First-principles data

| Formula | System | Functional | Remark | Result |
|---|---|---|---|---|
| a shorted capacitor of polar (Pca21) ZrO2 (001) between W(110) electrodes | 8 cation planes thick, bcc W strained to fit the film, abrupt single-domain model, polarization counted from cubic fluorite, with 1/2 F added for each outermost cation at its top interface, polarized away from the top interface | r²SCAN+rVV10 | not checked against measurements | polarization along the film normal for the mid-film structure at zero electric field, with respect to cubic fluorite 60.3 μC/cm²; electric flux density at the center of the film 61.9 μC/cm²; out-of-plane strain ε33 at the film's midplane (reference: bulk at the same in-plane lattice) -0.3 %; bulk ⟨Δz⟩ (mean out-of-plane polar cation–anion offset) 0.29 Å |
| shorted metal-ferroelectric-metal structure of Pca2_1 Hf0.5Zr0.5O2(111) with Ru(0001) as top and bottom electrodes | 6 cation planes thick, ordered alloy, hcp Ru strained to fit the film, abrupt single-domain model, polarization counted from cubic fluorite, with Ge in place of all the outermost cations at its top interface, polarized away from the top interface | r²SCAN+rVV10 | not checked against measurements | polarization along the film normal for the mid-film structure at zero electric field, with respect to cubic fluorite 24.5 μC/cm²; electric flux density at the center of the film 23.1 μC/cm²; out-of-plane strain ε33 at the film's midplane (reference: bulk at the same in-plane lattice) -0.2 %; bulk ⟨Δz⟩ (mean out-of-plane polar cation–anion offset) 0.17 Å |
| shorted capacitor of monoclinic (P21/c) ZrO2 (001) between RuAl(110) electrodes | 8 cation planes thick, clamped to the polar phase's lattice, twofold axis a along the polar phase's long axis, CsCl-type RuAl strained to fit the film, abrupt single-domain model | r²SCAN+rVV10 | not checked against measurements | polarization along the film normal for the mid-film structure at zero electric field, with respect to cubic fluorite 0.2 μC/cm²; electric flux density at the center of the film 0.0 μC/cm²; out-of-plane strain ε33 at the film's midplane (reference: bulk at the same in-plane lattice) 0.4 % |
| Ag(001)/P4mm-PbTiO3(001)/Ag(001) junction in short circuit | 16 cation planes thick, ending in TiO2 below and PbO above, fcc Ag strained to fit the film, abrupt single-domain model, polarized toward the top interface, reached by spontaneous reversal from the opposite polarity | r²SCAN+rVV10 | not checked against measurements; the electrode is strained by up to 5.0%; a band edge is near the Fermi level in r2SCAN+rVV10, so carriers may spill into the film | out-of-plane zero-field polarization of the structure at the film center 74.7 μC/cm² |
| a shorted capacitor of wurtzite GaN (0001) between RuO2-ended SrRuO3(001) electrodes | 8 cation planes thick, cubic perovskite SrRuO3 strained to fit the film, single domain | r²SCAN+rVV10 | not checked against measurements; an electrode reconstructed; an interface reacted | P⊥ (E = 0, mid-film structure, vs. layered hexagonal) 130.6 μC/cm²; electric flux density at the center of the film 127.0 μC/cm²; out-of-plane strain ε33 at the film's midplane (reference: bulk at the same in-plane lattice) -0.2 % |
| shorted metal-ferroelectric-metal structure of Pca2_1 Hf0.5Zr0.5O2(001) with W(110) as top and bottom electrodes | 8 cation planes thick, ordered alloy, bcc W strained to fit the film, abrupt single-domain model, polarization counted from cubic fluorite, with V in place of all the outermost cations and 1/2 O added for each outermost cation at its top interface, polarized away from the top interface | r²SCAN+rVV10 | not checked against measurements | polarization along the film normal for the mid-film structure at zero electric field, with respect to cubic fluorite 54.5 μC/cm²; out-of-plane strain ε33 at the film's midplane (reference: bulk at the same in-plane lattice) -0.1 %; bulk ⟨Δz⟩ (mean out-of-plane polar cation–anion offset) 0.29 Å |
| tetragonal PbZr0.5Ti0.5O3(001) film (space group P4mm) between two short-circuited LaO-terminated LaNiO3(001) electrodes | 17 cation planes thick, ending in (Zr,Ti)O2, ordered alloy, cubic perovskite LaNiO3 strained to fit the film, abrupt single-domain model | r²SCAN+rVV10 | not checked against measurements; the electrode is strained by up to 5.1%; carriers spilled into the film in r2SCAN+rVV10, so barriers and fields reflect a pinned band edge, not the interface | out-of-plane zero-field polarization of the structure at the film center 69.0 μC/cm² |
| metal–ferroelectric–metal stack (P4mm PbTiO3 (001) film, NiAl (001) electrodes with Ni termination, short-circuited) | 16 cation planes thick, ending in TiO2 below and PbO above, CsCl-type NiAl strained to fit the film, abrupt single-domain model, polarized toward the top interface | r²SCAN+rVV10 | not checked against measurements | out-of-plane zero-field polarization of the structure at the film center 85.0 μC/cm²; electric flux density at the center of the film 83.9 μC/cm²; out-of-plane strain ε33 at the film's midplane (reference: bulk at the same in-plane lattice) -0.8 %; bulk ⟨Δz⟩ (mean out-of-plane polar cation–anion offset) 0.41 Å |
| shorted metal-ferroelectric-metal structure of Pca2_1 Hf0.5Zr0.5O2(001) with O-terminated RuO2(100) as top and bottom electrodes | 8 cation planes thick, ordered alloy, rutile RuO2 strained to fit the film, abrupt single-domain model, polarization counted from cubic fluorite, with 1 O removed for each outermost cation at its top interface, polarized toward the top interface | r²SCAN+rVV10 | not checked against measurements; an electrode reconstructed | polarization along the film normal for the mid-film structure at zero electric field, with respect to cubic fluorite 42.2 μC/cm²; electric flux density at the center of the film 39.1 μC/cm²; out-of-plane strain ε33 at the film's midplane (reference: bulk at the same in-plane lattice) 0.0 % |
| shorted metal-ferroelectric-metal structure of Pca2_1 HfO2(001) with W(110) as top and bottom electrodes | 8 cation planes thick, bcc W strained to fit the film, abrupt single-domain model, polarization counted from cubic fluorite, with 1 O removed for each outermost cation at its top interface, polarized away from the top interface | r²SCAN+rVV10 | not checked against measurements | polarization along the film normal for the mid-film structure at zero electric field, with respect to cubic fluorite 59.9 μC/cm²; electric flux density at the center of the film 61.6 μC/cm²; out-of-plane strain ε33 at the film's midplane (reference: bulk at the same in-plane lattice) -0.3 %; bulk ⟨Δz⟩ (mean out-of-plane polar cation–anion offset) 0.29 Å |
| FE Hf0.5Zr0.5O2(001) (Pca2_1) between Si-terminated CoSi2(001) plates with no voltage across them | 8 cation planes thick, ordered alloy, fluorite-type CoSi2 strained to fit the film, abrupt single-domain model, polarization counted from cubic fluorite, with 1 O added for each outermost cation at its top interface, polarized toward the top interface | r²SCAN+rVV10 | not checked against measurements; the electrode is strained by up to 5.1%; an electrode reconstructed | polarization along the film normal for the mid-film structure at zero electric field, with respect to cubic fluorite 52.0 μC/cm²; electric flux density at the center of the film 51.3 μC/cm²; out-of-plane strain ε33 at the film's midplane (reference: bulk at the same in-plane lattice) 0.1 % |
| wurtzite-type Ga0.67Sc0.33N(0001) capacitor with N-terminated VN(111) electrodes at zero bias | 8 cation planes thick, ordered alloy with zigzag chains of the rarer cation, rock-salt VN strained to fit the film, abrupt single-domain model | r²SCAN+rVV10 | not checked against measurements; an electrode reconstructed | P⊥ (E = 0, mid-film structure, vs. layered hexagonal) 112.5 μC/cm²; electric flux density at the center of the film 111.4 μC/cm²; out-of-plane strain ε33 at the film's midplane (reference: bulk at the same in-plane lattice) -0.1 % |